First-principles data

Compound, Symmetry, Theory, Remark, Energy relative to the composition-weighted average of Mg₂Ge₂Se₃Te₃ and Mg₂Ge₂S₃Te₃ in their Cm forms [meV/atom]
Mg₂Ge₂SeS₂Te₃, Cm, GGA-PBEsol, doubtful: the cell and its end members may not have kept one structure, 29.83